Compound & Space group & Functional & Result \\
\hline
blue gold (AuIn$_{2}$) & - & DFT-r2SCAN & dω/dP of the highest-frequency Γ-point mode 4.61 cm⁻¹ per GPa; Grüneisen constant of the highest-wavenumber vibration at the Brillouin zone centre 2.54; dω/dP of the highest Raman-active mode 3.54 cm⁻¹ per GPa; smallest zone-centre mode Grüneisen parameter γ$_{i}$ (ω > 50 cm⁻¹) 2.01; bulk modulus from hydrostatic compression 65 GPa; frequency of the highest optical mode at q = 0 neglecting LO–TO splitting 119 1/cm \\
LaNi$_{2}$GeSb & No. 129 & r2SCAN+rVV10 & dω/dP of the highest-frequency Γ-point mode 4.80 cm⁻¹ per GPa; Grüneisen constant of the highest-wavenumber vibration at the Brillouin zone centre 2.39; dω/dP of the highest Raman-active mode 4.58 cm⁻¹ per GPa; smallest zone-centre mode Grüneisen parameter γ$_{i}$ (ω > 50 cm⁻¹) 0.94; bulk modulus from hydrostatic compression 113 GPa; frequency of the highest optical mode at q = 0 neglecting LO–TO splitting 227 1/cm \\
CuCd$_{2}$InS$_{4}$ & No. 121 & DFT-PBEsol & dω/dP of the highest-frequency Γ-point mode 6.73 cm⁻¹ per GPa; Grüneisen constant of the highest-wavenumber vibration at the Brillouin zone centre 1.51; dω/dP of the highest Raman-active mode 6.73 cm⁻¹ per GPa; smallest zone-centre mode Grüneisen parameter γ$_{i}$ (ω > 50 cm⁻¹) -1.96; bulk modulus from hydrostatic compression 68 GPa; frequency of the highest optical mode at q = 0 neglecting LO–TO splitting 304 1/cm \\
Sc5Zr3N8 & R-3m & DFT-r2SCAN & dω/dP of the highest-frequency Γ-point mode 3.56 cm⁻¹ per GPa; Grüneisen constant of the highest-wavenumber vibration at the Brillouin zone centre 1.35; dω/dP of the highest Raman-active mode 3.56 cm⁻¹ per GPa; smallest zone-centre mode Grüneisen parameter γ$_{i}$ (ω > 50 cm⁻¹) 1.16; bulk modulus from hydrostatic compression 231 GPa \\
Pb$_{15}$TiO$_{17}$ & No. 107 & DFT-r2SCAN & dω/dP of the highest-frequency Γ-point mode -15.23 cm⁻¹ per GPa; Grüneisen constant of the highest-wavenumber vibration at the Brillouin zone centre -0.33; dω/dP of the highest-frequency Raman mode -15.23 cm⁻¹ per GPa; smallest zone-centre mode Grüneisen parameter γ$_{i}$ (ω > 50 cm⁻¹) -0.33; bulk modulus from hydrostatic compression 18 GPa; frequency of the highest optical mode at q = 0 neglecting LO–TO splitting 835 1/cm \\